DFT results

| Compound | Space group | Theory | Remark | Calculated band-gap energy [eV] |
|---|---|---|---|---|
| PtPdSe2S2 | Pc | DFT (LDA) | doubtful: the gap is so narrow that the bands may be crossed or inverted | 0.13 |